Calculated properties

Task: estimate the rev-vdW-DF2//r2SCAN+rVV10 result for the etch step (*O)2Si(CH3)2 + HF(g) + H2O(g) → (*O)2SiF(CH3) + CH4(g) + H2O(g) (HF replacing CH3, with H2O as the proton's relay) on amorphous SiO₂ slab with 4.1 Si-bound CH₃ groups per nm² of surface (at the Si that starts bonded to O at 1.64, O at 1.65, C at 1.84 and C at 1.85 Å, whose 1.85 Å bond breaks, 1.45 nm² cell) (remark: r2SCAN+rVV10 missed its lab check on barriers; may include the release of crowding strain; one patch of a glass that a learned potential made; one site of one small amorphous model).
Answer: ΔE‡ relative to the adsorbed reactants 1.98 eV, energy of the transition state with respect to the infinitely separated reactants 1.03 eV and backward barrier from the surface-bound products 3.00 eV

Task: estimate the rev-vdW-DF2//r2SCAN+rVV10 result for the etch step (*Si)3Si(CH3) + HCl(g) → (*Si)2SiCl(CH3) + *SiH (HCl breaking the Si-Si back bond) on CH₃-Si(111) (every atop Si site bearing one CH₃) (1.15 nm² cell) (remark: r2SCAN+rVV10 missed its lab check on barriers).
Answer: ΔE‡ relative to the adsorbed reactants 2.04 eV, energy of the transition state with respect to the infinitely separated reactants 1.90 eV and backward activation energy Ea,b 0.96 eV